Simulation summary

HfTiSn2O6 [R-3] by DFT (r2SCAN) → cell volume per atom 13.1 Å3/atom
HfO₄Pt [P2/m, No. 10], temperature: 300 by DFT (r2SCAN) → largest eigenvalue of κ_lat (r2SCAN, phonon BTE, T = 300 K) 48.91 W/(m K), mean κ_lat at room temperature with no phonon–isotope scattering (r2SCAN phonon BTE) 22.33 W/(m K), 4ph scattering rate Γ_4ph normalised by the total rate for heat-carrying modes at room temperature (BTE with r2SCAN force constants) 6.0 %, phonon mean-free-path at a normalised accumulated thermal conductivity of 0.5 at room temperature (Peierls–Boltzmann equation, r²SCAN) 72.8 nm, lattice thermal conductivity κa at room temperature from r2SCAN BTE calculations 13.90 W/(m K), r2SCAN lattice thermal conductivity κL in the b direction at room temperature from the phonon Boltzmann equation 48.91 W/(m K)
Cu2In6O5Br5 [Pmmn] by r2SCAN, from the optical spectrum → free-carrier plasma frequency ωp 2.67 eV
HgNiO₄Pt [P4₁22, No. 91] by r2SCAN+U → cell volume per atom 12.4 Å3/atom